DFT results

B dopant occupying Si site 3 in plane 1 of an amorphous Ti0.50Si0.50 contact to Si (3 Ti and 3 Si nearest neighbors, sample 23); r²SCAN; ΔV (doped − undoped): -7.33 Å3; energy remaining after the dopant is removed: 0.00053 eV; unrecovered volume change after removing the dopant (magnitude): 0.083 Å3
Si hopping along Si⁰-Si²⁺-O at a Si(110)/SiO2 interface, model H (entry 9: Si-Si 2.36 Å, Si-O-Si 122°); HSE06 (CP2K, on relaxed structures); E_form vs. the atom in crystalline Si: 2.74 eV
oxygen on Ni(111), after 106 L of O2 at 400 K; kinetic Monte Carlo on r2SCAN (VASP); coverage of adsorbed oxygen: 0.43 ML
S migration along O–Si⁴⁺–S (path ending at S substituting for O) in amorphous SiO2 (model A, site 144, Si–O–Si angles 174° and 131°); HSE06 (VASP, on relaxed structures, arrangements: 3, force limit: 0.015, test path: True); E_mig: 0.12 eV